Calculations on monoclinic W₂Ba₂N₅ in P2₁/c, monoclinic with HSE06+D3 yield a mean atomic volume of 19 Å³/atom.